Calculated properties

Task: estimate the rev-vdW-DF2 result for subsurface F_i at the Al-terminated γ-TiAl(110) surface (indices of the four-atom cell, the most weakly bound atom of an adsorbed layer of 4.4 F atoms/nm² (3 per cell), with the others left on the surface, most stable site 2.15 to 5 Å deep).
Answer: lowest of the three vibrational frequencies of F (host atoms fixed) 318 cm^-1, frequency ν of the second stiffest of the three localized F modes with the host held fixed 355 cm^-1 and F local vibrational mode (LVM) frequency, highest of three, host frozen 384 cm^-1

Task: estimate the rev-vdW-DF2 result for F at a subsurface interstitial site of Mo(111) (1.9 F atoms/nm², lowest-energy site 2.15–4.3 Å below the surface).
Answer: lowest of the three vibrational frequencies of F (host atoms fixed) 341 cm^-1, frequency ν of the second stiffest of the three localized F modes with the host held fixed 500 cm^-1 and F local vibrational mode (LVM) frequency, highest of three, host frozen 549 cm^-1

Q: What does r2SCAN meta-GGA give for one fluorine atom introduced into the amorphous Ir45Ta55 structure (2.08, 2.13 and 2.17 Å from nearby tantalum atoms, at one cell's lowest-energy site) (remark: a most stable site has a host atom moved to another place, and a lower one may have been missed; a learned potential made the glass)?
A: The lowest of the three F vibrational frequencies with host atoms fixed is 324 cm^-1, the median of the three fluorine vibration frequencies in the frozen-host approximation is 368 cm^-1 and the ν_max of the three F modes (host fixed) is 440 cm^-1.

Q: What does r2SCAN meta-GGA give for an extra F atom in amorphous Hf41Si11N48 (in one cell, at the highest saddle of the easiest endless path, with nearby atoms Hf 2.12, Hf 2.12, Hf 2.20, N 2.40 Å away) (remark: a learned potential made the glass; no mode is imaginary here, as the unstable one also moves the host)?
A: The lowest of the three F vibrational frequencies with host atoms fixed is 242 cm^-1, the median of the three fluorine vibration frequencies in the frozen-host approximation is 472 cm^-1 and the ν_max of the three F modes (host fixed) is 495 cm^-1.